Calculated properties

[DFT-r2SCAN] As2 Ca1 Mn1 in P4/nmm: average imaginary part of the interband relative permittivity (800–2500 nm) = 7.0
[DFT-r2SCAN] As1 Ba2 Pt6 Sn1 in C2/m: average imaginary part of the interband relative permittivity (800–2500 nm) = 28
[r2SCAN+rVV10] Au1 Ba5 Bi2 O1 in P4/mmm: average imaginary part of the interband relative permittivity (800–2500 nm) = 3.1
[DFT-r2SCAN] Nb2 Ni2 Pt1 in P4/mbm: average imaginary part of the interband relative permittivity (800–2500 nm) = 33
[DFT-r2SCAN] Ga1 Zn2 in I4/mmm: average imaginary part of the interband relative permittivity (800–2500 nm) = 20
[DFT-r2SCAN] La2 Pd1 Si2 in C2/m: average imaginary part of the interband relative permittivity (800–2500 nm) = 25
[DFT-r2SCAN] C3 Gd2 Mo2 in C2/m: average imaginary part of the interband relative permittivity (800–2500 nm) = 34
[DFT-r2SCAN] Ge1 P1 Sc4 Te2 in P2/m: average imaginary part of the interband relative permittivity (800–2500 nm) = 5.9